Calculations on Hf8CuRuRh2 (I4/mmm) with PBEsol (remark: without LO-TO splitting) yield a top optical phonon of 178 cm⁻¹.

Calculations on CaScS$_{2}$ (P6$_{3}$/mmc) with r2SCAN yield a density of 3.085 g/cm³, a mean distance to the nearest neighbour of 2.677 Å, a lattice constant a of 3.777 Å, a lattice constant c of 12.99 Å and a mean distance from the Sc site to its 6 nearest neighbours of 2.631 Å.

With PBEsol, we obtain for silver metaborate (I-42d) an elastic constant C33 of 271.1 GPa, an elastic constant C44 of 95.02 GPa, a Poisson's ratio (Hill average) of 0.323, a longitudinal speed of sound in a polycrystal of 6.848 km/s, a transverse speed of sound in a polycrystal of 3.504 km/s and an elastic Debye temperature of 559.6 K.

Calculations on CaFe2SiP (I4mm) with HSE06 yield a lowest optical phonon at the zone centre (negative if imaginary) of 203.4 cm⁻¹.

With DD-RSH-CAM, we obtain for ordered Cs$_{0.5}$Li$_{0.5}$CuBr$_{2}$ (I222) (uniaxial strain ∥ [100]: -1%) (remark: doubtful: the differences between the cells may be largely numerical noise or rounding) a calculated smallest direct gap of 6.507 eV.

With PBEsol, we obtain for Cs$_{2}$PdSe$_{2}$ (Immm) (remark: doubtful) a mean electronic relative permittivity of 6.692 and a long-wavelength refractive index (mean over directions) of 2.587.

Calculations on AlAu<sub>2</sub>Ce (Fm-3m) with TASK (remark: doubtful) yield a mean Fermi velocity of 3.477 10⁵ m/s.

With PBEsol, we obtain for CSi$_{5}$ (C2/m) (remark: without LO-TO splitting) a top optical phonon of 745 cm⁻¹.

With revTPSS, we obtain for niobium hemicarbide (P-3m1) a volume of 14.1 Å³ per atom.

Calculations on strontium selenate (I4$_{1}$/a) (-1.5% biaxial strain parallel to (001)) with B1WC yield a calculated band gap of 5.56 eV.

Calculations on SrGeSb$_{2}$O$_{8}$ (C2/m) with r2SCAN yield a lowest optical phonon at the zone centre (negative if imaginary) of -47.87 cm⁻¹, a mean electronic relative permittivity of 3.514 and a long-wavelength refractive index (mean over directions) of 1.874.

Calculations on MgY$_{3}$C (Pm-3m) (same cell size and shape as MgY$_{3}$O) with HSE06 yield a lowest optical phonon at the zone centre (negative if imaginary) of 103.5 cm⁻¹.

Calculations on YAgS2 (P-3m1) with LDA yield an elastic constant C13 of 55.67 GPa, an elastic constant C33 of 155.8 GPa, an elastic constant C44 of 10.42 GPa and a Poisson's ratio (Hill average) of 0.376.

Calculations on ordered Sr$_{0.5}$Ca$_{0.5}$O (P4/mmm) with AM05 yield a static permittivity of 36.4.

With PBEsol, we obtain for TaAlC$_{2}$ (P4/mmm) (same cell size and shape as HfAlC$_{2}$) a mean distance to the nearest neighbour of 2.218 Å and a mean distance from the Ta site to its 6 nearest neighbours of 2.240 Å.

With HSE12s+SOC, we obtain for Zr$_{3}$Si$_{4}$C$_{7}$ (R3m) a volume of 12.7 Å³ per atom.